Computed values

crystal  symmetry  functional  result
Cs4HfSe4  I-42m  r²SCAN+rVV10 shifted to the HSE06 gap  onset of direct absorption at 1 per μm 3.71 eV; calculated onset above band gap 0.02 eV; onset of direct absorption at 10 per μm 4.11 eV; direct absorption at 589 nm 0.00 per μm; efficiency of an ideal solar cell 0.5 μm thick by direct absorption 0.5 %
Ca8SnGe2  C2/m  r2SCAN  formation energy -0.49 eV/atom
Sm2SiO4Te  Pbcm  r2SCAN  elastic constant (C44) 57.0 GPa; elastic constant (C55) 54.2 GPa; elastic constant (C66) 60.0 GPa
CaLaAg2  P4/mmm  r2SCAN  absorption of a small sphere in water (400 to 700 nm) 32 μm²/μm³; absorption of a small sphere in water (700 to 1350 nm) 6.5 μm²/μm³
C6H15ClN2S  P-1  r²SCAN+rVV10 shifted to the HSE06 gap  refractive index at long wavelengths 1.69; electronic permittivity 2.84; refractive index at 589 nm 1.71; birefringence at long wavelengths 0.165; birefringence at 589 nm 0.192; Abbe number 32
Sr8Pd2In  C2/m  r2SCAN  quadrupole coupling size (In) 18.3 MHz; highest NQR line (In) 3.04 MHz
Na2CrZr2Se6  C2/m  r2SCAN  largest spin moment within a sphere 3.41 μB
Sc2NiAg  P4/mmm  r2SCAN  mean Bader charge (Sc) 1.52 e; mean Bader charge (Ni) -1.51 e; mean Bader charge (Ag) -1.54 e
Y2Zn2Te  P-6m2  r2SCAN  electrons per atom (filled shells, Te 5p) 4.6; band centre from the Fermi level (filled shells, Te 5p) -3.70 eV
LiLuCuAl  F-43m  r2SCAN  electrons per atom (filled shells, Al 3p) 2.8; band centre from the Fermi level (filled shells, Al 3p) -2.14 eV
CaPd3Pt2  P6/mmm  r2SCAN  colour CIELAB (L*) 84; colour CIELAB (a*) -1; colour CIELAB (b*) 4; colour CIELAB (C*) 4
Ag2RuBr4F2  C2/m  r²SCAN+rVV10  formation energy -0.79 eV/atom
Na5GdMo4O16  I41/a  r2SCAN  electrons per atom (filled shells, Gd 5d) 1.1; band centre from the valence band top (filled shells, Gd 5d) -2.74 eV; electrons per atom (filled shells, Gd 4f) 7.1; band centre from the valence band top (filled shells, Gd 4f) -1.95 eV; electrons per atom (filled shells, Mo 4d) 3.4; band centre from the valence band top (filled shells, Mo 4d) -3.55 eV
Pd5Cd  Cmmm  r2SCAN  mean Bader basin volume (Pd) 15.8 Å³; mean Bader basin volume (Cd) 14.3 Å³
La2Sn  I4/mmm  r2SCAN  permittivity at 633 nm (ε1) 2.9; permittivity at 633 nm (ε2) 23
La4Ni3Ge  Pmm2  r2SCAN  permittivity at 633 nm (ε1) 1.8; permittivity at 633 nm (ε2) 23